Calculated properties

compound	symmetry	system	theory	result
NiSi2	Fm-3m	+1.5% biaxial strain in the (110) plane	DFT (PBEsol)	electronic DOS in a window of about ±0.2 eV centered on the Fermi energy 0.305 states/eV per atom; Fermi-surface average of v_F 6.546 10⁵ m/s; E_strained − E_unstrained 4.267 meV atom⁻¹; mean in-plane stress (negative in compression) 3.525 GPa
Fe2PtPd	P4/mmm	(001) in-plane biaxial strain of +0.8%	DFT (r2SCAN)	electronic DOS in a window of about ±0.2 eV centered on the Fermi energy 0.626 states/eV per atom; Fermi-surface average of v_F 4.588 10⁵ m/s; spin polarisation near the Fermi level -63.22 %; max. atomic spin moment m_s 3.298 Bohr magnetons; E_strained − E_unstrained 1.604 meV atom⁻¹; mean in-plane stress (negative in compression) 2.268 GPa